Q: What does HSE06 give for a substitutional iridium impurity at the zirconium site (Ir_Zr) in monoclinic ZrO2 (with the pure elements as reservoirs) (remark: a hybrid suits this metal reservoir poorly; not checked against measurements)?
A: The formation energy with Fermi level at valence band top (charge -1) is 12.71 eV and the formation energy with Fermi level at valence band top (charge -3) is 21.15 eV.

Task: estimate the r²SCAN with HSE06 band edges result for a sodium interstitial (Na_i) in HfZrO4 (space group Cmmm, #65) (in the growth that favours it most, with chemical potentials relative to the elements of -0.13 eV for Na) (remark: a lower state may be missing; the host itself is unstable; the chemical potentials are unsure; not checked against measurements).
Answer: formation energy with Fermi level at valence band top (charge +1) -2.31 eV and formation energy with Fermi level in mid gap 0.33 eV

Q: What does r²SCAN with HSE06 band edges + a hydrogenic model with r²SCAN's band mass give for a sodium interstitial (Na_i) in 3C-SiC (in the growth that favours it most, with chemical potentials relative to the elements of 0 eV for Na) (remark: a lower state may be missing; not checked against measurements)?
A: The formation energy with Fermi level at valence band top (charge 0) is 7.39 eV.

Q: What does r²SCAN+rVV10 with HSE06 band edges give for a substitutional tin impurity at the lead site (Sn_Pb) in B1 PbS (in the growth that favours it most, with chemical potentials relative to the elements of -0.53 eV for Sn and -0.82 eV for Pb) (remark: not checked against measurements)?
A: The formation energy with Fermi level at valence band top (charge +2) is 0.03 eV, the formation energy with Fermi level at valence band top (charge +1) is 0.49 eV, the formation energy with Fermi level at valence band top (charge 0) is 0.23 eV and the formation energy with Fermi level in mid gap is 0.23 eV.

Task: estimate the r²SCAN with HSE06 band edges result for a copper interstitial (Cu_i) in bromellite (BeO) (in the growth that favours it most, with chemical potentials relative to the elements of 0 eV for Cu) (remark: a lower state may be missing; not checked against measurements).
Answer: formation energy with Fermi level at valence band top (charge +2) 1.17 eV, formation energy with Fermi level at valence band top (charge +1) 3.37 eV, formation energy with Fermi level at valence band top (charge 0) 10.87 eV, formation energy with Fermi level at valence band top (charge -1) 18.23 eV and formation energy with Fermi level in mid gap 8.16 eV

Task: estimate the HSE06 result for interstitial F in ceria (CeO2) (space group Fm-3m) (with the pure elements as reservoirs) (remark: a lower state may be missing; the guest may have taken a host atom's site; not checked against measurements).
Answer: formation energy with Fermi level at valence band top (charge +3) -4.88 eV and formation energy with Fermi level at valence band top (charge +1) -2.50 eV

Q: What does r²SCAN with HSE06 band edges give for a phosphorus interstitial (P_i) in cubic Sc2O3 (space group Ia-3, #206) (in the growth that favours it most, with chemical potentials relative to the elements of 0 eV for P) (remark: a lower state may be missing; not checked against measurements)?
A: The formation energy with Fermi level at valence band top (charge +2) is -0.98 eV, the formation energy with Fermi level at valence band top (charge +1) is 1.76 eV, the formation energy with Fermi level at valence band top (charge 0) is 6.12 eV, the formation energy with Fermi level at valence band top (charge -1) is 9.37 eV and the formation energy with Fermi level at valence band top (charge -2) is 14.42 eV.

Task: estimate the r²SCAN with HSE06 band edges result for a chlorine interstitial (Cl_i) in zinc-blende AlAs (space group F-43m, #216) (in the growth that favours it most, with chemical potentials relative to the elements of -1.96 eV for Cl) (remark: a lower state may be missing; not checked against measurements).
Answer: formation energy with Fermi level at valence band top (charge +1) 2.33 eV, formation energy with Fermi level at valence band top (charge 0) 4.26 eV, formation energy with Fermi level at valence band top (charge -1) 4.56 eV and formation energy with Fermi level in mid gap 3.38 eV

Q: What does r²SCAN+rVV10 with HSE06 band edges give for a manganese interstitial (Mn_i) in h-BN (space group P6_3/mmc, #194) (in the growth that favours it most, with chemical potentials relative to the elements of -0.1 eV for Mn) (remark: a lower state may be missing; an unsure finite-size correction; not checked against measurements)?
A: The formation energy with Fermi level at valence band top (charge +2) is -1.09 eV.

Q: What does r²SCAN+rVV10 with HSE06 band edges give for interstitial Mg in α-As2Te3 (space group C2/m) (in the growth that favours it most, with chemical potentials relative to the elements of -2.12 eV for Mg) (remark: a lower state may be missing; not checked against measurements)?
A: The formation energy with Fermi level at valence band top (charge +2) is 0.39 eV and the formation energy with Fermi level in mid gap is 1.15 eV.

Q: What does r²SCAN with HSE06 band edges give for a substitutional carbon impurity at the oxygen site (C_O) in anatase TiO2 (in the growth that favours it most, with chemical potentials relative to the elements of 0 eV for C and -3.96 eV for O) (remark: an unsure finite-size correction; not checked against measurements)?
A: The formation energy with Fermi level at valence band top (charge +6) is -14.86 eV and the formation energy with Fermi level in mid gap is -3.97 eV.

Task: estimate the r²SCAN with HSE06 band edges result for a substitutional lithium impurity at the silicon site (Li_Si) in alpha-Si3N4 (space group P31c, #159) (on the 6c site with 4 N neighbours at a mean 1.74 Å, in the growth that favours it most, with chemical potentials relative to the elements of -1.62 eV for Li and -1.6 eV for Si) (remark: an unsure finite-size correction; not checked against measurements).
Answer: formation energy with Fermi level at valence band top (charge -3) 13.35 eV and formation energy with Fermi level in mid gap 4.15 eV

Task: estimate the HSE06 result for a substitutional carbon impurity at the oxygen site (C_O) in hexagonal La2O3 (space group P-3m1, #164) (on the 1a site with 6 La + 6 O neighbours at a mean 2.94 Å, with the pure elements as reservoirs) (remark: an unsure finite-size correction; not checked against measurements).
Answer: formation energy with Fermi level at valence band top (charge +6) -7.44 eV

Q: What does r²SCAN+rVV10 with HSE06 band edges give for a substitutional boron impurity at the selenium site (B_Se) in gamma-InSe (space group R3m, #160) (on the 3a site with 3 In neighbours at a mean 2.65 Å, in the growth that favours it most, with chemical potentials relative to the elements of 0 eV for B and -1.31 eV for Se) (remark: not checked against measurements)?
A: The formation energy with Fermi level at valence band top (charge +1) is 4.09 eV, the formation energy with Fermi level at valence band top (charge 0) is 3.25 eV, the formation energy with Fermi level at valence band top (charge -1) is 3.63 eV, the formation energy with Fermi level at valence band top (charge -2) is 5.30 eV and the formation energy with Fermi level in mid gap is 3.05 eV.

Task: estimate the r²SCAN+rVV10 with HSE06 band edges result for a substitutional bismuth impurity at the tungsten site (Bi_W) in 2H-WS2 (space group P6_3/mmc, #194) (in the growth that favours it most, with chemical potentials relative to the elements of -1.13 eV for Bi and -2.74 eV for W) (remark: not converged with the cell's size; a lower state may be missing; not checked against measurements).
Answer: formation energy with Fermi level at valence band top (charge -1) 5.18 eV and formation energy with Fermi level in mid gap 4.39 eV

Task: estimate the HSE06 result for As on Mg's site in MgO (space group Fm-3m) (with the pure elements as reservoirs) (remark: not checked against measurements).
Answer: formation energy with Fermi level at valence band top (charge -2) 19.84 eV and formation energy with Fermi level at valence band top (charge -3) 25.86 eV